DFT results

Formula  Space group  Theory  Remark  Result
2H-NiBaO3  -  optB86b-vdW  -  calculated band gap 1.07 eV
VPtGa  P63/mmc  optB88-vdW  not the ground state; doubtful  density of states within about 0.2 eV of the Fermi level 1.152 states/eV per atom
ScCsSeTe  No. 160  r2SCAN meta-GGA  -  mean electron effective mass 0.57 electron masses
Sc2LiGa  I4/mmm  r2SCAN meta-GGA  -  density 3.619 g/cm³; mean distance to the nearest neighbour 2.917 Å; mean distance from Li to its 8 nearest neighbours 2.917 Å
ZnInMg5  No. 123  HSE06 hybrid DFT  doubtful: the k-mesh, or the interpolation on it, may be too coarse  density of states within about 0.2 eV of the Fermi level 0.332 states/eV per atom
Pt4InHf5  No. 12  vdW-DF2  doubtful: it includes the strain energy of another functional's geometry  energy of mixing from Hf3Pt2 and In3Pt2 in the P-3m1 structure -90.57 meV/atom
FeLiF6  No. 148  HSE06 hybrid DFT  -  lattice constant a 5.105 Å; lattice constant c 13.12 Å; density 2.974 g/cm³; mean distance to the nearest neighbour 1.779 Å; shortest distance from F to its first shell of neighbours 1.740 Å; longest distance from F to its first shell of neighbours 1.740 Å
PbCO2Cl  No. 12  r²SCAN+rVV10  -  volume 16.1 Å³ per atom